PET-OMAD-S+D3(BJ) (machine-learned potential) predicts that Ag2GaBTe3Se (P1, no. 1) has an energy of mixing from Ag2GaBSe4 and Ag2GaBTe4 in the I-4 structure of 4.765 meV/atom.